amorphous InGaZnO₄ with 6.9 OH groups/nm², Cl atom (bonded to Zr; accepting an H bond from O; Cl-Zr 2.44 Å) of intact adsorbed ZrCl4, coverage 0.86 per nm²; r²SCAN on r²SCAN+rVV10 geometries (remark: one small patch, and a learned potential made the glass; the surface is metastable, as it has a lower form; a bond of the surface opens); net Bader charge of the chlorine atom in the ground state -0.68 e; Bader charge on Cl in the core-hole state, including the charge of the hole 0.05 e; ΔN_Bader of the adsorbate (core-hole state minus ground state, overestimates charge transfer) 0.22
clean NiSi(010) (Pnma setting, b the shortest axis), Cl atom (bonded to Si of the surface) of reacted SiH3Cl (split into SiH3 (on Ni and Si) and Cl (on Si)), coverage 0.89 per nm²; r²SCAN on r²SCAN+rVV10 geometries (remark: the thin slab distorts; the surface is metastable, as it has a lower form; other products may be lower); net Bader charge of the chlorine atom in the ground state -0.77 e; Bader charge on Cl in the core-hole state, including the charge of the hole -0.09 e; ΔN_Bader of the adsorbate (core-hole state minus ground state, overestimates charge transfer) 0.45
bare alpha-Al₂O₃ (0001), Cl atom (bonded to Hf, and to Al of the surface; Cl-Hf 2.56 Å, Cl-surface Al 2.29 Å) of intact adsorbed HfCl4, coverage 0.73 per nm²; r²SCAN on r²SCAN+rVV10 geometries (remark: at best metastable, as a reacted form is lower); net Bader charge of the chlorine atom in the ground state -0.73 e; Bader charge on Cl in the core-hole state, including the charge of the hole 0.02 e; ΔN_Bader of the adsorbate (core-hole state minus ground state, overestimates charge transfer) 0.20
AlN(0001) with 0.75 F per top-layer Al atom, Cl atom (bonded to Hf, and to Al of the surface; one of 2 alike) of intact adsorbed HfCl4, coverage 1.00 per nm²; r²SCAN on r²SCAN+rVV10 geometries (remark: the slab has an unscreened polarization field; a bond of the surface opens); net Bader charge of the chlorine atom in the ground state -0.70 e; Bader charge on Cl in the core-hole state, including the charge of the hole 0.02 e; ΔN_Bader of the adsorbate (core-hole state minus ground state, overestimates charge transfer) 0.15